{"formula": "Pd_5 on Si(111):CH3, one CH3 per outermost Si atom", "case": "most stable cluster geometry obtained, surface reaction not included", "xc": "rev-vdW-DF2", "remark": "the same calculation in r2SCAN+rVV10 missed its lab check; may include a change of the surface itself; a much lower form may have been missed; rests on an intact structure that is metastable against reacting with the surface", "reaction energy for dissociation into adsorbed fragments of 3 and 2 atoms [eV]": 2.46}